Relaxed structures from a DFT study of H at the Σ9 (114)[1-10] symmetric tilt grain boundary in fcc Cu

They can include metastable forms and reference structures, such as a clean host or a free molecule. Learned potentials proposed many of the starting structures, and made any amorphous part.

A periodic cell (Cu216H), relaxed in r2SCAN with the first 32 atoms held:
217
Lattice="10.1135 0 0 5.0567 10.727 0 0 0 22.9923" pbc="T T T"
Cu 5.689 7.987 0.037
Cu 8.217 7.987 0.037
Cu 10.745 7.987 0.037
Cu 13.273 7.987 0.037
Cu 3.16 4.641 0.603
Cu 5.689 4.641 0.603
Cu 8.217 4.641 0.603
Cu 10.745 4.641 0.603
Cu 0.632 0.581 1.017
Cu 3.16 0.581 1.017
Cu 5.689 0.581 1.017
Cu 8.217 0.581 1.017
Cu 4.425 6.601 1.585
Cu 6.953 6.601 1.585
Cu 9.481 6.601 1.585
Cu 12.009 6.601 1.585
Cu 0.632 1.237 21.408
Cu 3.16 1.237 21.408
Cu 5.689 1.237 21.408
Cu 8.217 1.237 21.408
Cu 4.425 5.945 21.976
Cu 6.953 5.945 21.976
Cu 9.481 5.945 21.976
Cu 12.009 5.945 21.976
Cu 6.953 10.004 22.389
Cu 9.481 10.004 22.389
Cu 12.009 10.004 22.389
Cu 14.538 10.004 22.389
Cu 1.896 2.623 22.955
Cu 4.425 2.623 22.955
Cu 6.953 2.623 22.955
Cu 9.481 2.623 22.955
Cu 4.425 9.209 2.013
Cu 6.953 9.21 2.011
Cu 9.482 9.209 2.013
Cu 12.01 9.208 2.011
Cu 3.163 2.746 2.146
Cu 5.69 2.746 2.145
Cu 8.221 2.746 2.145
Cu 10.749 2.746 2.146
Cu 3.162 5.033 3.026
Cu 5.69 5.033 3.026
Cu 8.221 5.033 3.026
Cu 10.749 5.033 3.026
Cu 1.898 0.833 3.157
Cu 4.427 0.833 3.156
Cu 6.955 0.834 3.156
Cu 9.483 0.832 3.156
Cu 5.689 7.465 3.575
Cu 8.218 7.465 3.575
Cu 10.746 7.464 3.577
Cu 13.274 7.464 3.577
Cu 1.899 3.26 4.227
Cu 4.427 3.261 4.224
Cu 6.956 3.261 4.221
Cu 9.486 3.261 4.224
Cu 5.693 9.757 4.301
Cu 8.221 9.757 4.301
Cu 10.751 9.758 4.3
Cu 13.276 9.758 4.3
Cu 4.429 5.732 5.043
Cu 6.958 5.733 5.04
Cu 9.487 5.732 5.043
Cu 12.015 5.732 5.046
Cu 3.168 1.403 5.241
Cu 5.696 1.407 5.241
Cu 8.22 1.408 5.241
Cu 10.749 1.403 5.241
Cu 4.431 8.044 5.743
Cu 6.959 8.041 5.744
Cu 9.486 8.043 5.744
Cu 12.015 8.046 5.746
Cu 3.168 3.955 6.25
Cu 5.697 3.955 6.244
Cu 8.222 3.955 6.244
Cu 10.751 3.955 6.25
Cu 6.96 10.352 6.444
Cu 9.495 10.352 6.44
Cu 14.537 10.353 6.44
Cu 12.016 10.357 6.451
Cu 3.169 6.334 7.186
Cu 5.697 6.328 7.186
Cu 8.223 6.328 7.186
Cu 10.752 6.334 7.186
Cu 1.905 2.097 7.253
Cu 4.437 2.097 7.263
Cu 6.961 2.099 7.267
Cu 9.485 2.097 7.263
Cu 5.699 8.618 7.914
Cu 8.228 8.617 7.914
Cu 10.756 8.625 7.917
Cu 13.285 8.625 7.916
Cu 4.437 4.532 8.334
Cu 6.962 4.526 8.333
Cu 9.487 4.533 8.334
Cu 12.019 4.537 8.333
Cu 0.628 0.31 8.448
Cu 3.182 0.31 8.448
Cu 5.698 0.327 8.473
Cu 8.225 0.327 8.472
Cu 3.202 2.629 9.332
Cu 10.72 2.631 9.332
Cu 5.702 2.614 9.351
Cu 8.219 2.614 9.35
Cu 4.437 6.883 9.48
Cu 6.964 6.87 9.48
Cu 9.489 6.884 9.48
Cu 12.02 6.886 9.477
Cu 6.963 9.469 9.903
Cu 9.494 9.482 9.914
Cu 12.02 9.484 9.916
Cu 14.546 9.482 9.914
H 1.902 1.705 10.175
Cu 3.173 4.797 10.475
Cu 5.7 4.782 10.478
Cu 8.228 4.782 10.477
Cu 10.754 4.798 10.475
Cu 0.607 0.705 10.906
Cu 3.199 0.704 10.906
Cu 5.702 0.721 10.899
Cu 8.219 0.722 10.899
Cu 4.449 2.749 11.543
Cu 6.961 2.744 11.539
Cu 9.474 2.75 11.543
Cu 5.699 8.1 11.465
Cu 8.226 8.101 11.465
Cu 10.756 8.09 11.461
Cu 13.283 8.09 11.462
Cu 1.905 2.756 11.561
Cu 4.44 6.08 12.106
Cu 6.964 6.082 12.101
Cu 9.487 6.081 12.106
Cu 12.02 6.075 12.107
Cu 6.959 10.135 12.522
Cu 9.492 10.135 12.519
Cu 12.016 10.135 12.516
Cu 14.539 10.135 12.519
Cu 3.172 4.124 13.09
Cu 5.701 4.128 13.093
Cu 8.222 4.128 13.093
Cu 10.752 4.124 13.089
Cu 3.17 1.509 13.52
Cu 5.698 1.512 13.516
Cu 8.223 1.512 13.515
Cu 10.751 1.509 13.519
Cu 4.433 7.975 13.647
Cu 6.963 7.972 13.648
Cu 9.492 7.975 13.647
Cu 12.019 7.974 13.646
Cu 4.432 5.69 14.531
Cu 6.962 5.691 14.533
Cu 9.491 5.689 14.53
Cu 12.018 5.69 14.532
Cu 5.695 9.886 14.661
Cu 8.225 9.887 14.661
Cu 10.753 9.889 14.66
Cu 13.28 9.889 14.659
Cu 1.905 3.254 15.078
Cu 4.435 3.257 15.08
Cu 6.962 3.256 15.081
Cu 9.489 3.256 15.08
Cu 5.695 7.464 15.726
Cu 8.226 7.464 15.726
Cu 10.753 7.465 15.726
Cu 13.281 7.464 15.726
Cu 1.901 0.961 15.808
Cu 4.429 0.963 15.806
Cu 6.958 0.962 15.808
Cu 9.487 0.962 15.806
Cu 3.167 4.989 16.544
Cu 5.696 4.99 16.546
Cu 8.224 4.99 16.546
Cu 10.752 4.989 16.545
Cu 4.428 9.318 16.749
Cu 6.957 9.316 16.748
Cu 9.486 9.318 16.75
Cu 12.014 9.318 16.748
Cu 3.165 2.679 17.248
Cu 5.694 2.679 17.249
Cu 8.222 2.679 17.249
Cu 10.75 2.678 17.248
Cu 4.428 6.768 17.748
Cu 6.957 6.769 17.748
Cu 9.486 6.768 17.748
Cu 12.014 6.768 17.748
Cu 0.634 0.369 17.952
Cu 3.162 0.369 17.952
Cu 5.69 0.369 17.952
Cu 8.219 0.369 17.951
Cu 4.428 4.395 18.689
Cu 6.956 4.396 18.689
Cu 9.485 4.396 18.689
Cu 12.013 4.396 18.689
Cu 5.69 8.622 18.77
Cu 8.219 8.622 18.77
Cu 10.748 8.623 18.77
Cu 13.275 8.622 18.771
Cu 1.897 2.102 19.417
Cu 4.425 2.102 19.417
Cu 6.954 2.103 19.418
Cu 9.482 2.102 19.417
Cu 3.162 6.196 19.835
Cu 5.69 6.196 19.835
Cu 8.219 6.196 19.835
Cu 10.747 6.196 19.835
Cu 6.953 10.396 19.967
Cu 9.481 10.396 19.967
Cu 12.01 10.397 19.967
Cu 14.538 10.396 19.967
Cu 4.425 8.108 20.848
Cu 6.954 8.109 20.847
Cu 9.482 8.109 20.848
Cu 12.01 8.109 20.848
Cu 3.162 3.848 20.981
Cu 5.69 3.847 20.98
Cu 8.219 3.847 20.98
Cu 10.747 3.847 20.98

A periodic cell (Cu216H), relaxed in r2SCAN with the first 32 atoms held:
217
Lattice="10.1135 0 0 5.0567 10.727 0 0 0 22.9923" pbc="T T T"
Cu 5.689 7.987 0.037
Cu 8.217 7.987 0.037
Cu 10.745 7.987 0.037
Cu 13.273 7.987 0.037
Cu 3.16 4.641 0.603
Cu 5.689 4.641 0.603
Cu 8.217 4.641 0.603
Cu 10.745 4.641 0.603
Cu 0.632 0.581 1.017
Cu 3.16 0.581 1.017
Cu 5.689 0.581 1.017
Cu 8.217 0.581 1.017
Cu 4.425 6.601 1.585
Cu 6.953 6.601 1.585
Cu 9.481 6.601 1.585
Cu 12.009 6.601 1.585
Cu 0.632 1.237 21.408
Cu 3.16 1.237 21.408
Cu 5.689 1.237 21.408
Cu 8.217 1.237 21.408
Cu 4.425 5.945 21.976
Cu 6.953 5.945 21.976
Cu 9.481 5.945 21.976
Cu 12.009 5.945 21.976
Cu 6.953 10.004 22.389
Cu 9.481 10.004 22.389
Cu 12.009 10.004 22.389
Cu 14.538 10.004 22.389
Cu 1.896 2.623 22.955
Cu 4.425 2.623 22.955
Cu 6.953 2.623 22.955
Cu 9.481 2.623 22.955
Cu 4.425 9.21 2.012
Cu 6.954 9.21 2.01
Cu 9.483 9.211 2.012
Cu 12.011 9.21 2.012
Cu 3.163 2.746 2.144
Cu 5.691 2.746 2.145
Cu 8.219 2.746 2.145
Cu 10.748 2.746 2.144
Cu 3.162 5.033 3.024
Cu 5.69 5.033 3.024
Cu 8.22 5.033 3.024
Cu 10.748 5.033 3.024
Cu 1.898 0.836 3.157
Cu 4.427 0.836 3.158
Cu 6.955 0.835 3.158
Cu 9.483 0.836 3.158
Cu 5.69 7.465 3.573
Cu 8.217 7.465 3.573
Cu 10.745 7.466 3.573
Cu 13.275 7.466 3.574
Cu 1.899 3.26 4.222
Cu 4.426 3.262 4.222
Cu 6.956 3.264 4.221
Cu 9.485 3.262 4.222
Cu 5.693 9.759 4.297
Cu 8.22 9.76 4.297
Cu 10.749 9.761 4.3
Cu 13.278 9.761 4.3
Cu 4.429 5.731 5.04
Cu 6.958 5.73 5.039
Cu 9.486 5.731 5.04
Cu 12.014 5.732 5.039
Cu 3.166 1.408 5.245
Cu 5.694 1.411 5.245
Cu 8.221 1.412 5.246
Cu 10.75 1.408 5.244
Cu 4.433 8.043 5.736
Cu 6.958 8.04 5.738
Cu 9.483 8.043 5.736
Cu 12.015 8.046 5.736
Cu 3.167 3.952 6.247
Cu 5.694 3.952 6.246
Cu 8.223 3.953 6.246
Cu 10.752 3.953 6.247
Cu 6.959 10.352 6.438
Cu 9.488 10.354 6.441
Cu 12.016 10.362 6.443
Cu 14.544 10.355 6.441
Cu 3.173 6.326 7.179
Cu 5.698 6.322 7.184
Cu 8.223 6.322 7.184
Cu 10.748 6.327 7.179
Cu 1.904 2.093 7.269
Cu 4.432 2.099 7.27
Cu 6.961 2.104 7.275
Cu 9.489 2.099 7.269
Cu 5.702 8.616 7.903
Cu 8.223 8.616 7.903
Cu 10.748 8.634 7.893
Cu 13.291 8.634 7.893
Cu 4.434 4.521 8.338
Cu 6.961 4.523 8.337
Cu 9.49 4.522 8.338
Cu 12.019 4.514 8.333
Cu 0.641 0.312 8.457
Cu 3.169 0.312 8.457
Cu 5.694 0.331 8.463
Cu 8.229 0.331 8.463
Cu 10.754 2.587 9.35
Cu 3.166 2.587 9.35
Cu 5.695 2.611 9.357
Cu 8.225 2.611 9.357
Cu 12.018 6.994 9.377
Cu 4.45 6.881 9.477
Cu 6.962 6.872 9.485
Cu 9.475 6.883 9.476
Cu 6.963 9.471 9.899
Cu 9.494 9.472 9.898
Cu 12.02 9.491 9.903
Cu 14.546 9.471 9.898
Cu 3.224 4.704 10.516
Cu 10.706 4.706 10.514
Cu 5.709 4.77 10.488
Cu 8.221 4.771 10.487
H 12.025 5.742 10.484
Cu 0.638 0.689 10.883
Cu 3.172 0.689 10.883
Cu 5.698 0.702 10.889
Cu 8.226 0.702 10.889
Cu 4.434 2.703 11.548
Cu 6.962 2.715 11.543
Cu 9.49 2.705 11.547
Cu 5.698 8.113 11.468
Cu 8.227 8.113 11.468
Cu 10.75 8.134 11.484
Cu 13.288 8.134 11.484
Cu 1.905 2.681 11.56
Cu 4.45 6.095 12.108
Cu 6.965 6.09 12.099
Cu 9.48 6.094 12.108
Cu 12.022 6.093 12.147
Cu 6.96 10.149 12.525
Cu 9.487 10.156 12.531
Cu 12.017 10.157 12.531
Cu 14.547 10.155 12.53
Cu 3.172 4.106 13.093
Cu 5.697 4.121 13.076
Cu 8.226 4.121 13.076
Cu 10.752 4.107 13.092
Cu 3.168 1.506 13.532
Cu 5.695 1.514 13.523
Cu 8.225 1.515 13.523
Cu 10.752 1.507 13.531
Cu 6.961 7.978 13.648
Cu 4.432 7.981 13.652
Cu 9.49 7.981 13.652
Cu 12.018 7.984 13.66
Cu 4.431 5.688 14.525
Cu 6.961 5.688 14.521
Cu 9.493 5.688 14.525
Cu 12.019 5.686 14.535
Cu 5.696 9.887 14.667
Cu 8.223 9.887 14.667
Cu 10.751 9.892 14.668
Cu 13.281 9.893 14.668
Cu 1.905 3.255 15.086
Cu 4.438 3.257 15.083
Cu 6.962 3.26 15.075
Cu 9.486 3.257 15.082
Cu 5.696 7.46 15.725
Cu 8.225 7.46 15.725
Cu 10.751 7.462 15.731
Cu 13.283 7.462 15.732
Cu 1.901 0.96 15.814
Cu 4.428 0.964 15.813
Cu 6.958 0.967 15.81
Cu 9.487 0.963 15.813
Cu 3.169 4.99 16.547
Cu 5.697 4.991 16.542
Cu 8.223 4.991 16.542
Cu 10.751 4.989 16.546
Cu 12.014 9.316 16.749
Cu 4.43 9.316 16.752
Cu 6.957 9.312 16.752
Cu 9.484 9.315 16.752
Cu 8.221 2.681 17.25
Cu 3.166 2.679 17.251
Cu 5.694 2.681 17.25
Cu 10.75 2.679 17.251
Cu 6.957 6.769 17.748
Cu 12.014 6.767 17.749
Cu 4.43 6.767 17.75
Cu 9.484 6.768 17.751
Cu 0.634 0.367 17.954
Cu 3.162 0.368 17.954
Cu 5.691 0.369 17.952
Cu 8.218 0.369 17.952
Cu 4.429 4.396 18.689
Cu 6.957 4.397 18.689
Cu 9.485 4.396 18.689
Cu 12.014 4.395 18.691
Cu 5.689 8.621 18.773
Cu 8.218 8.621 18.773
Cu 10.747 8.622 18.772
Cu 13.275 8.621 18.771
Cu 1.897 2.102 19.419
Cu 4.426 2.102 19.418
Cu 6.954 2.103 19.418
Cu 9.482 2.102 19.418
Cu 3.162 6.196 19.836
Cu 5.691 6.196 19.836
Cu 8.218 6.196 19.836
Cu 10.747 6.196 19.836
Cu 6.953 10.396 19.968
Cu 9.482 10.396 19.968
Cu 12.009 10.397 19.967
Cu 14.537 10.396 19.967
Cu 4.424 8.109 20.849
Cu 6.953 8.108 20.849
Cu 9.481 8.109 20.849
Cu 12.01 8.109 20.848
Cu 3.162 3.847 20.98
Cu 5.691 3.847 20.98
Cu 8.219 3.847 20.98
Cu 10.747 3.847 20.98

A slab (Cu216H), relaxed in r2SCAN with the first 32 atoms held:
217
Lattice="10.1135 0 0 5.0567 10.727 0 0 0 35.8" pbc="T T F"
Cu 0.633 1.252 16.306
Cu 3.161 1.252 16.306
Cu 5.69 1.252 16.306
Cu 8.218 1.252 16.306
Cu 4.426 5.955 16.878
Cu 6.954 5.955 16.878
Cu 9.482 5.955 16.878
Cu 12.01 5.955 16.878
Cu 6.954 10.02 17.302
Cu 9.482 10.02 17.302
Cu 12.01 10.02 17.302
Cu 14.539 10.02 17.302
Cu 1.897 2.639 17.849
Cu 4.426 2.639 17.849
Cu 6.954 2.639 17.849
Cu 9.482 2.639 17.849
Cu 5.69 8.003 17.95
Cu 8.218 8.003 17.95
Cu 10.746 8.003 17.95
Cu 13.274 8.003 17.95
Cu 3.161 4.656 18.496
Cu 5.69 4.656 18.496
Cu 8.218 4.656 18.496
Cu 10.746 4.656 18.496
Cu 0.633 0.592 18.92
Cu 3.161 0.592 18.92
Cu 5.69 0.592 18.92
Cu 8.218 0.592 18.92
Cu 4.426 6.616 19.492
Cu 6.954 6.616 19.492
Cu 9.482 6.616 19.492
Cu 12.01 6.616 19.492
H 9.467 7.374 5.703
Cu 5.674 8.281 6.507
Cu 8.203 8.256 6.473
Cu 10.732 8.256 6.472
Cu 13.261 8.281 6.508
Cu 4.411 6.105 6.946
Cu 9.467 6.099 6.907
Cu 6.906 6.089 6.961
Cu 12.029 6.09 6.962
Cu 6.949 10.277 7.471
Cu 9.468 10.308 7.493
Cu 11.987 10.277 7.471
Cu 14.525 10.3 7.479
Cu 3.148 4.051 7.907
Cu 5.673 4.051 7.907
Cu 8.205 4.066 7.899
Cu 10.729 4.067 7.899
Cu 4.411 8.01 8.545
Cu 6.95 8.012 8.537
Cu 11.985 8.012 8.537
Cu 3.143 1.521 8.581
Cu 5.678 1.521 8.581
Cu 8.201 1.513 8.58
Cu 10.734 1.514 8.579
Cu 9.468 8.033 8.573
Cu 4.41 5.664 9.335
Cu 6.943 5.667 9.334
Cu 9.467 5.675 9.31
Cu 11.991 5.667 9.334
Cu 5.674 9.9 9.593
Cu 8.2 9.905 9.591
Cu 10.739 9.905 9.591
Cu 13.266 9.9 9.593
Cu 1.882 3.268 9.947
Cu 6.942 3.267 9.947
Cu 9.468 3.266 9.943
Cu 4.412 3.265 9.95
Cu 5.677 7.439 10.585
Cu 8.202 7.434 10.591
Cu 10.737 7.434 10.591
Cu 13.262 7.44 10.585
Cu 1.888 0.966 10.774
Cu 4.416 0.965 10.775
Cu 6.945 0.966 10.775
Cu 9.473 0.969 10.78
Cu 3.148 5.008 11.394
Cu 5.681 5.008 11.394
Cu 8.211 5.007 11.394
Cu 10.73 5.006 11.394
Cu 4.418 9.295 11.665
Cu 6.947 9.293 11.658
Cu 9.474 9.294 11.659
Cu 12.002 9.294 11.658
Cu 3.156 2.7 12.144
Cu 5.684 2.7 12.143
Cu 8.211 2.702 12.142
Cu 10.743 2.702 12.142
Cu 4.418 6.78 12.633
Cu 6.947 6.777 12.634
Cu 9.476 6.781 12.632
Cu 12.004 6.777 12.633
Cu 0.632 0.369 12.875
Cu 3.158 0.369 12.877
Cu 5.686 0.369 12.877
Cu 8.213 0.368 12.875
Cu 4.422 4.417 13.562
Cu 6.949 4.417 13.566
Cu 9.479 4.415 13.565
Cu 12.008 4.417 13.565
Cu 5.689 8.623 13.687
Cu 8.215 8.624 13.689
Cu 10.743 8.624 13.689
Cu 13.27 8.623 13.687
Cu 1.896 2.122 14.316
Cu 4.426 2.122 14.315
Cu 6.955 2.121 14.315
Cu 9.482 2.118 14.31
Cu 3.16 6.21 14.732
Cu 5.687 6.211 14.732
Cu 8.217 6.21 14.73
Cu 10.744 6.21 14.73
Cu 6.954 10.403 14.883
Cu 9.482 10.403 14.883
Cu 12.01 10.403 14.883
Cu 14.539 10.402 14.881
Cu 4.423 8.119 15.763
Cu 6.952 8.119 15.767
Cu 9.48 8.118 15.767
Cu 12.008 8.118 15.767
Cu 3.159 3.864 15.872
Cu 5.688 3.864 15.871
Cu 8.217 3.863 15.869
Cu 10.744 3.863 15.87
Cu 4.423 9.229 19.928
Cu 6.951 9.23 19.927
Cu 9.48 9.23 19.927
Cu 12.009 9.23 19.927
Cu 3.158 2.757 20.033
Cu 5.687 2.757 20.033
Cu 8.216 2.757 20.034
Cu 10.743 2.757 20.033
Cu 3.161 5.042 20.916
Cu 5.689 5.042 20.916
Cu 8.217 5.042 20.916
Cu 10.745 5.042 20.916
Cu 1.894 0.852 21.067
Cu 4.423 0.851 21.067
Cu 6.951 0.852 21.067
Cu 9.48 0.851 21.067
Cu 5.69 7.489 21.483
Cu 8.218 7.489 21.483
Cu 10.746 7.489 21.483
Cu 13.274 7.489 21.482
Cu 1.893 3.266 22.111
Cu 4.422 3.265 22.111
Cu 6.95 3.265 22.111
Cu 9.478 3.265 22.111
Cu 5.685 9.786 22.232
Cu 8.214 9.786 22.231
Cu 10.742 9.786 22.231
Cu 13.271 9.786 22.232
Cu 4.421 5.74 22.922
Cu 6.95 5.74 22.921
Cu 9.478 5.74 22.922
Cu 12.007 5.74 22.921
Cu 3.154 1.423 23.166
Cu 5.682 1.423 23.166
Cu 8.21 1.423 23.167
Cu 10.739 1.423 23.167
Cu 4.419 8.072 23.653
Cu 6.948 8.073 23.654
Cu 9.476 8.072 23.654
Cu 12.004 8.072 23.654
Cu 3.152 3.941 24.137
Cu 5.681 3.941 24.137
Cu 8.209 3.941 24.137
Cu 10.738 3.941 24.137
Cu 6.941 10.378 24.4
Cu 9.47 10.377 24.4
Cu 11.998 10.377 24.4
Cu 14.526 10.378 24.4
Cu 3.151 6.338 25.023
Cu 5.68 6.339 25.023
Cu 8.208 6.339 25.023
Cu 10.737 6.338 25.023
Cu 1.883 2.084 25.212
Cu 4.412 2.084 25.212
Cu 6.94 2.084 25.212
Cu 9.468 2.084 25.212
Cu 5.674 8.639 25.852
Cu 8.203 8.639 25.853
Cu 10.731 8.639 25.852
Cu 13.259 8.639 25.852
Cu 4.412 4.546 26.208
Cu 6.94 4.546 26.208
Cu 9.469 4.546 26.207
Cu 11.997 4.546 26.208
Cu 0.617 0.313 26.461
Cu 3.145 0.312 26.461
Cu 5.673 0.312 26.461
Cu 8.201 0.313 26.461
Cu 4.409 6.891 27.218
Cu 6.938 6.892 27.219
Cu 9.466 6.891 27.218
Cu 11.994 6.892 27.219
Cu 3.146 2.659 27.256
Cu 5.674 2.659 27.256
Cu 8.202 2.659 27.256
Cu 10.73 2.659 27.256
Cu 6.937 9.437 27.894
Cu 9.466 9.436 27.895
Cu 11.994 9.437 27.894
Cu 14.522 9.437 27.894
Cu 3.145 4.944 28.322
Cu 5.674 4.944 28.322
Cu 8.202 4.944 28.322
Cu 10.73 4.944 28.322
Cu 0.616 0.755 28.848
Cu 3.144 0.755 28.848
Cu 5.673 0.755 28.847
Cu 8.201 0.755 28.848
Cu 1.881 2.928 29.297
Cu 4.409 2.928 29.297
Cu 6.938 2.928 29.297
Cu 9.466 2.928 29.297

A slab (Cu216H), relaxed in r2SCAN with the first 32 atoms held:
217
Lattice="10.1135 0 0 5.0567 10.727 0 0 0 35.8" pbc="T T F"
Cu 0.633 1.252 16.306
Cu 3.161 1.252 16.306
Cu 5.69 1.252 16.306
Cu 8.218 1.252 16.306
Cu 4.426 5.955 16.878
Cu 6.954 5.955 16.878
Cu 9.482 5.955 16.878
Cu 12.01 5.955 16.878
Cu 6.954 10.02 17.302
Cu 9.482 10.02 17.302
Cu 12.01 10.02 17.302
Cu 14.539 10.02 17.302
Cu 1.897 2.639 17.849
Cu 4.426 2.639 17.849
Cu 6.954 2.639 17.849
Cu 9.482 2.639 17.849
Cu 5.69 8.003 17.95
Cu 8.218 8.003 17.95
Cu 10.746 8.003 17.95
Cu 13.274 8.003 17.95
Cu 3.161 4.656 18.496
Cu 5.69 4.656 18.496
Cu 8.218 4.656 18.496
Cu 10.746 4.656 18.496
Cu 0.633 0.592 18.92
Cu 3.161 0.592 18.92
Cu 5.69 0.592 18.92
Cu 8.218 0.592 18.92
Cu 4.426 6.616 19.492
Cu 6.954 6.616 19.492
Cu 9.482 6.616 19.492
Cu 12.01 6.616 19.492
Cu 5.673 8.294 6.496
Cu 8.199 8.294 6.496
Cu 10.73 8.275 6.503
Cu 13.255 8.275 6.503
H 11.992 4.393 6.723
Cu 4.441 6.125 6.947
Cu 6.934 6.107 6.942
Cu 9.428 6.125 6.948
Cu 11.991 6.093 6.926
Cu 6.937 10.296 7.477
Cu 9.466 10.296 7.475
Cu 11.993 10.294 7.476
Cu 14.521 10.296 7.475
Cu 3.139 4.051 7.858
Cu 5.672 4.063 7.905
Cu 8.199 4.063 7.905
Cu 10.731 4.051 7.859
Cu 4.406 8.005 8.537
Cu 6.937 8.007 8.536
Cu 9.468 8.005 8.538
Cu 11.994 7.99 8.533
Cu 3.142 1.507 8.588
Cu 5.673 1.516 8.578
Cu 8.201 1.516 8.578
Cu 10.731 1.507 8.589
Cu 4.397 5.659 9.331
Cu 6.937 5.666 9.333
Cu 9.477 5.66 9.332
Cu 11.994 5.673 9.38
Cu 5.673 9.89 9.588
Cu 8.206 9.89 9.588
Cu 10.734 9.895 9.588
Cu 13.259 9.895 9.588
Cu 4.394 3.269 9.92
Cu 6.938 3.264 9.947
Cu 9.482 3.269 9.921
Cu 1.881 3.265 9.96
Cu 5.675 7.435 10.582
Cu 8.204 7.435 10.583
Cu 10.727 7.445 10.588
Cu 13.265 7.445 10.588
Cu 1.887 0.956 10.774
Cu 4.415 0.966 10.774
Cu 6.944 0.966 10.772
Cu 9.472 0.965 10.774
Cu 3.155 5 11.405
Cu 5.679 5.006 11.395
Cu 8.203 5.006 11.395
Cu 10.726 5 11.406
Cu 4.418 9.297 11.662
Cu 6.944 9.291 11.661
Cu 9.471 9.297 11.662
Cu 12.002 9.295 11.66
Cu 3.155 2.696 12.147
Cu 5.678 2.703 12.134
Cu 8.217 2.703 12.133
Cu 10.739 2.696 12.147
Cu 4.418 6.778 12.629
Cu 6.946 6.78 12.631
Cu 9.473 6.778 12.63
Cu 12.003 6.778 12.628
Cu 0.63 0.367 12.877
Cu 3.156 0.368 12.877
Cu 5.686 0.37 12.873
Cu 8.213 0.37 12.873
Cu 4.422 4.415 13.568
Cu 6.949 4.416 13.567
Cu 9.476 4.415 13.569
Cu 12.006 4.416 13.566
Cu 5.685 8.621 13.688
Cu 8.214 8.622 13.688
Cu 10.742 8.622 13.688
Cu 13.271 8.622 13.688
Cu 1.897 2.121 14.317
Cu 4.426 2.118 14.314
Cu 6.953 2.119 14.305
Cu 9.48 2.118 14.315
Cu 3.159 6.212 14.731
Cu 5.686 6.211 14.73
Cu 8.215 6.211 14.73
Cu 10.743 6.212 14.732
Cu 6.953 10.401 14.882
Cu 9.482 10.402 14.881
Cu 12.01 10.403 14.882
Cu 14.537 10.403 14.882
Cu 4.423 8.119 15.767
Cu 6.951 8.118 15.766
Cu 9.479 8.119 15.766
Cu 12.008 8.119 15.766
Cu 3.16 3.864 15.87
Cu 5.688 3.862 15.871
Cu 8.215 3.862 15.871
Cu 10.744 3.864 15.87
Cu 4.422 9.229 19.926
Cu 6.95 9.23 19.929
Cu 9.478 9.229 19.926
Cu 12.007 9.229 19.927
Cu 3.157 2.757 20.033
Cu 5.684 2.757 20.033
Cu 8.213 2.757 20.033
Cu 10.741 2.757 20.033
Cu 3.16 5.042 20.916
Cu 5.688 5.042 20.917
Cu 8.217 5.042 20.917
Cu 10.745 5.042 20.916
Cu 1.893 0.852 21.068
Cu 4.421 0.851 21.066
Cu 6.949 0.852 21.067
Cu 9.478 0.851 21.067
Cu 5.688 7.489 21.483
Cu 8.216 7.489 21.483
Cu 10.745 7.488 21.483
Cu 13.274 7.489 21.483
Cu 1.892 3.265 22.111
Cu 4.42 3.265 22.112
Cu 6.948 3.265 22.11
Cu 9.477 3.265 22.111
Cu 5.683 9.786 22.232
Cu 8.212 9.786 22.231
Cu 10.74 9.785 22.231
Cu 13.269 9.785 22.231
Cu 4.42 5.74 22.922
Cu 6.948 5.74 22.922
Cu 9.477 5.74 22.922
Cu 12.005 5.74 22.921
Cu 3.152 1.423 23.167
Cu 5.68 1.423 23.167
Cu 8.209 1.423 23.167
Cu 10.736 1.423 23.167
Cu 4.418 8.073 23.654
Cu 6.946 8.073 23.654
Cu 9.474 8.072 23.654
Cu 12.003 8.072 23.655
Cu 3.151 3.941 24.138
Cu 5.679 3.941 24.137
Cu 8.207 3.941 24.137
Cu 10.736 3.941 24.137
Cu 6.939 10.378 24.4
Cu 9.468 10.378 24.4
Cu 11.996 10.378 24.399
Cu 14.524 10.378 24.4
Cu 3.149 6.339 25.023
Cu 5.678 6.339 25.023
Cu 8.206 6.339 25.023
Cu 10.735 6.339 25.023
Cu 1.881 2.085 25.212
Cu 4.41 2.085 25.212
Cu 6.938 2.085 25.212
Cu 9.466 2.085 25.212
Cu 5.672 8.639 25.853
Cu 8.2 8.639 25.853
Cu 10.729 8.639 25.853
Cu 13.257 8.639 25.853
Cu 4.41 4.546 26.209
Cu 6.938 4.546 26.209
Cu 9.466 4.546 26.208
Cu 11.995 4.546 26.209
Cu 0.614 0.313 26.461
Cu 3.143 0.313 26.461
Cu 5.672 0.313 26.461
Cu 8.2 0.313 26.461
Cu 4.407 6.892 27.219
Cu 6.935 6.892 27.218
Cu 9.464 6.892 27.218
Cu 11.992 6.892 27.219
Cu 3.143 2.659 27.256
Cu 5.671 2.659 27.256
Cu 8.2 2.659 27.256
Cu 10.728 2.659 27.256
Cu 6.935 9.438 27.894
Cu 9.463 9.437 27.895
Cu 11.992 9.437 27.895
Cu 14.52 9.438 27.895
Cu 3.143 4.945 28.323
Cu 5.671 4.944 28.322
Cu 8.2 4.944 28.322
Cu 10.728 4.944 28.322
Cu 0.613 0.756 28.848
Cu 3.141 0.756 28.848
Cu 5.67 0.756 28.848
Cu 8.198 0.755 28.848
Cu 1.878 2.929 29.297
Cu 4.406 2.929 29.297
Cu 6.935 2.928 29.297
Cu 9.463 2.928 29.297
